Computed values

Formula  Symmetry  Functional  Formation enthalpy [eV per atom]
trigonal Hf₄In₂CP  P3̄m1, No. 164  r²SCAN  -0.80
tetragonal Ni₂RhGa₃  P4/mmm, No. 123  r²SCAN  -0.47
hexagonal TbZn₃As₃  P6₃/mmc, No. 194  r²SCAN  -0.69
orthorhombic Nd₂NiB₁₀  Pbam, No. 55  r²SCAN  -0.59
triclinic RbCu₂MoBr₈  P1̄, No. 2  r²SCAN+U+rVV10  -0.81
Rb4Zr6CCl18  C2/m  r²SCAN+rVV10  -2.22
monoclinic NaWCl₆  C2/c, No. 15  r²SCAN+U+rVV10  -1.23
monoclinic La₈CoNiRu₂  P2/m, No. 10  r²SCAN  -0.18
tetragonal ZrCo₂Al₅  I4/mmm, No. 139  r²SCAN  -0.52
hexagonal Fr₃BiF₈  P6₃mc, No. 186  r²SCAN  -2.58
monoclinic Tl₃SbCl₆  P2₁/c, No. 14  r²SCAN+rVV10  -1.16
trigonal Cs₂KAt₃  P3̄m1, No. 164  r²SCAN+rVV10  -1.54
monoclinic AgZn₃F₈  Cm, No. 8  r²SCAN  -2.18
cubic Mg₂Ir₆B  Fm3̄m, No. 225  r²SCAN  -0.31
triclinic C₁₀H₈BiCl₃N₂  P1̄, No. 2  r²SCAN+rVV10  -0.20
tetragonal Ba₂UO₂N₂  I4/mmm, No. 139  r²SCAN  -2.34
hexagonal Hf₅AgSn₃  P6₃/mcm, No. 193  r²SCAN  -0.36
tetragonal Y₃MgPd₄  P4/mmm, No. 123  r²SCAN  -0.83
filled skutterudite NpFe₄P₁₂  -  r²SCAN  -0.57
SrPd4Ga2  P42/mnm  r²SCAN  -0.69
tetragonal CaAu₂Zn₆  P4/mmm, No. 123  r²SCAN  -0.29
rhombohedral Ta₆Nb  R3̄, No. 148  r²SCAN  0.00
tetragonal LaCu₂Ge₂  I4/mmm, No. 139  r²SCAN  -0.60
monoclinic calcium dodecahydro-closo-dodecaborate  C2/c, No. 15  r²SCAN  -0.36
rhombohedral Rb₂CoPdCl₆  R3̄m, No. 166  r²SCAN+U  -1.41
trigonal LiAgPuF₆  P3̄1c, No. 163  r²SCAN  -3.06
tetragonal LaPd₂Au  P4/mmm, No. 123  r²SCAN  -0.74
monoclinic Mn₃SnO₈  P2, No. 3  r²SCAN+U  -1.81
monoclinic ReSbO₆  P2₁/m, No. 11  r²SCAN  -1.50
orthorhombic Sc₃MnC₃  Cmcm, No. 63  r²SCAN  -0.52
monoclinic Sr₃Hf₂ZrAs₆  C2/m, No. 12  r²SCAN  -1.34
hexagonal RbGa₃(SeO₃)₂F₆  P6₃mc, No. 186  r²SCAN  -2.12